Calculated properties

Mg10InAs (Amm2) / DFT (PBE) / average DOS within approximately ±0.4 eV of the Fermi level: 0.401 states/eV per atom
ordered Mo0.875W0.125 (Im-3m), W-site Au (AuW), 1/4 substitution / DFT (PBE) (remark: doubtful: the average over energy may be far from the value at the Fermi level itself, and can even change the other way) / average DOS within approximately ±0.4 eV of the Fermi level: 0.678 states/eV per atom
La6In2CO (P4/mmm), O-site Cl (ClO), 1/4 substitution / DFT (PBE) / average DOS within approximately ±0.4 eV of the Fermi level: 0.687 states/eV per atom
TiVO4 (Pmc21) / DFT (PBE) / average DOS within approximately ±0.4 eV of the Fermi level: 0.223 states/eV per atom / spin polarization near EF: 76.39 % / maximum local spin moment: 1.004 Bohr magnetons